Simulation summary

Ag5ZnGa2 intermetallic (No. 55) | r²SCAN | interband part of Im ε(ω) at a photon energy of 3 eV 6.9 | interband part of Im ε(ω) at a photon energy of 5 eV 3.9
LaP5O14 (No. 53) | r2SCAN shifted to the HSE06 gap | refractive index along the a axis at 589 nm 1.59 | index of refraction along b at a wavelength of 589 nm 1.59 | index of refraction for c-polarized light (589 nm) 1.61